Calculated properties

Crystal; Symmetry; Case; Theory; Remark; Ionization potential [eV]
RbNaPbO3; C2/c; (110) slab; r2SCAN+rVV10; -; 4.52
InAsTe; Pnma; (001) slab; r2SCAN+rVV10; -; 5.26
infinite-layer SrCuO2; P4/mmm; (112) slab; r²SCAN; -; 4.34
Ca3(AsO4)2; R-3m; (11-23) slab; r2SCAN+rVV10; -; 6.62
BaCdS2; Pnma; (101) slab; r2SCAN+rVV10; -; 4.87
ordered MgTe0.25Se0.75; R-3m; (01-18) slab; r2SCAN+rVV10; -; 4.55
Bi2GeO5; Cmc21; (310) surface; r2SCAN+rVV10; -; 6.41
BaGeN2; Cmce; (010) slab; r²SCAN; -; 1.96
Cd5Te4Se; I-4; (210) surface; r2SCAN+rVV10; -; 5.58
B2 CaTe; -; (100) slab; r²SCAN; -; 5.80
davidlloydite (Zn3(AsO4)2·4H2O); -; (100) slab; r2SCAN+rVV10; -; 6.83
AgCd2AlSe4; I-42m; (101) surface; r²SCAN; -; 5.78
CsMgI3; P6_3/mmc; (10-10) slab; r²SCAN; -; 5.54
Cd2ZnS3; Cmc2_1; (010) slab; r²SCAN; -; 6.19
K2LiMnH6; P-3m1; (10-10) slab; r²SCAN; -; 1.94
TiO(SO4); Pnma; (100) slab; r²SCAN; -; 8.77
Ca2BiO2(AsO4); Cmc2_1; (130) slab; r²SCAN; -; 5.19
HfSiO4; I4_1/amd; (100) slab; r²SCAN; -; 7.79
In2BiAs; I-42d; (110) slab; r²SCAN; -; 4.65
Na2LiP; P6_3/mmc; (0001) slab; r2SCAN+rVV10; -; 2.38
HgNb2O6; C2/m; (201) slab; r²SCAN; -; 7.86
K2AgF4; P21/c; (10-2) surface; r²SCAN; -; 5.25
Ca3Al2P4; C2/c; (10-1) surface; r²SCAN; -; 4.34
Ho3ScO6; Ia-3; (111) slab; r2SCAN+rVV10; 4f levels left out; 5.84